compound & system & functional & remark & quadrupole coupling C_Q of ¹¹⁵In [MHz] \\
\hline
amorphous InGaZnO4 of low density (5.53 g/cm³) & In atom (bonded to 6 O at 2.10 to 2.35 Å), defect-free, quenched sample 1 & r²SCAN with semicore states & such values missed their lab check, which had only other elements; a learned potential made the glass & 257 \\